DFT results

reaction step from Al(CH3)3* and RuCl2(CO)3* to Al(CH3)3Cl* and RuCl(CO)3* on the Ru(0001) facet
functional: RPBE//rev-vdW-DF2
remark: only an estimate, as no saddle converged; further bonds break past the saddle
activation energy relative to the separately adsorbed reactants: 0.60 eV

freestanding Hf$_{0.5}$Zr$_{0.5}$O$_2$ membrane with (100) faces and 6 cation layers, derived from the antipolar orthorhombic Pbca polymorph, 1 H$_2$O adsorbed on each side of the slab per 27 Å² cell, Hf and Zr on alternating planes, indexed to a 10.0 × 5.2 × 5.1 Å bulk cell
functional: r2SCAN+rVV10
remark: not checked against measurements; sensitive to the arrangement of H; the k-mesh can miss a band edge
IP (average of both sides): 6.81 eV
electron affinity E$_{vac}$ − E$_C$ (avg. of both sides): 2.37 eV
calculated E$_g$ (counting any surface states): 4.4 eV

a-InGaZnO (In:Ga:Zn = 1:1:2), O atom (bonded to 4 In at 2.15 to 2.41 Å), non-defective cell, melt-quench realization 3
functional: HSE06 on r2SCAN geometries
remark: such values missed their lab check; a learned potential made the glass
¹⁷O NMR quadrupolar coupling parameter C_Q: -2.01 MHz

m-HfO$_2$(001)/a-SiO$_2$ heterostructure, O atom (bonded to 4 Hf at 2.09 to 2.44 Å; 2.7 Å from the defect's centre; 2.5 Å into the monoclinic HfO2 from the interface) at an O vacancy (charge -2; 1.8 Å into the monoclinic HfO2 from the interface) in a stack
functional: HSE06 hybrid DFT
remark: one small model of the interface
ground-state IAO charge of O: -0.74 e

single gas-phase pair of neutral Sr and Ba atoms, Ba → Sr (at rest), vs. E$_{lab}$, classical scattering on the repulsive part of V(r), lowest state found
functional: scalar-relativistic r2SCAN
remark: not checked against measurements
nuclear contribution to the stopping cross section at 257 eV: 741 eV Å²
nuclear contribution to the stopping cross section at 770 eV: 1330 eV Å²
nuclear contribution to the stopping cross section at 2567 eV: 2330 eV Å²
nuclear contribution to the stopping cross section at 7702 eV: 3710 eV Å²

Al(CH3)2Cl/Mo(110) (clean surface), non-dissociative adsorption, θ = 0.89 nm⁻²
functional: r2SCAN+rVV10
remark: at best metastable, as a reacted form is lower in r2SCAN+rVV10
adsorption-induced work function change: -0.50 eV

Zn-V co-doped wurtzite AlN with 16.7% Zn and 8.33% V on the cation sites, 0 GPa, Al$_{36}$Zn$_8$V$_4$N$_{48}$ quasirandom supercell, single configuration
functional: DFT (PBEsol)
remark: the same calculation in r2SCAN+rVV10 missed its lab check; the gap is narrow, which makes responses unsure
electromechanical coupling coefficient k_t²: 5.9 %

oxygen-deficient Al-doped rutile TiO$_2$ (4 Ti-site Al and 2 O vacancies in 12 f.u.), one quasi-random cell, stress-free, space group Pm, the ideal rutile cell's axes a ≤ b, single domain at 0 K and fixed strain
functional: DFT-LDA
remark: the same calculation in r2SCAN+rVV10 missed its lab check; undoped rutile TiO2 comes out much too soft
lowest principal static dielectric constant: 31.2
intermediate principal static relative permittivity: 36.4
maximum static dielectric eigenvalue ε$_{max}$: 40.2

Si-Ge bond oxidation by H$_2$O$_2$ + H$_3$O⁺ (aqueous, Si(GeH$_3$)(OH)$_2$-GeH$_3$ cluster as a model for SiGe), 3 additional explicit water molecules, 1 M preassociated etchant, stepwise oxidation
functional: PBE0-D3(BJ)/SMD//B3LYP-D4
remark: this method missed its lab check
ΔG of the reactant complex vs. separated reactants (25 °C): -0.8 kJ/mol
relative Gibbs free energy of TS1 (Si-O bond forming and 2 H transfers, 25 °C, separated reactants set to zero): 52.7 kJ/mol
Gibbs free energy of the intermediate (adduct) relative to the separated reactants at 25 °C: 47.4 kJ/mol
free energy of the second transition state (formation of the Ge-O bond, cleavage of the Si-Ge and O-O bonds and hydrogen transfer) with respect to the isolated reactants at 25 °C: 64.0 kJ/mol
ΔG of the product complex vs. separated reactants (25 °C): -453.7 kJ/mol

gaseous CoH(chd), name: (1,3-cyclohexadiene)hydridocobalt
functional: r2SCAN-D4//ωB97X-D3(BJ)
remark: not checked against measurements; a ground state's spin is unsure
EA (adiabatic): 0.54 eV
vertical photodetachment energy of the anion: 1.11 eV

V_Ru on RuSi(210) (CsCl prototype, Si termination), unreconstructed surface, lowest-energy termination
functional: RPBE
remark: the same calculation in r2SCAN missed its lab check on pure metals' adatoms; this ideal face wouldn't be stable in equilibrium
migration energy along [001]: 0.89 eV

aqueous cleavage of the Si-Si bond of Si(OH)-Si across the dimer of a nine-atom cage cut from Si(100) and capped with H (a cluster model of silicon) by F⁻, 3 additional explicit H₂O, etchant at 1 mol L⁻¹, associative reaction path
functional: LC-ωPBE-D3(BJ)/SMD//B3LYP-D4
remark: this method missed its lab check; the change with temperature is unreliable
log₁₀(k$_{TST}$/s⁻¹) per bond (80 °C, [etchant] = 1 M): -0.5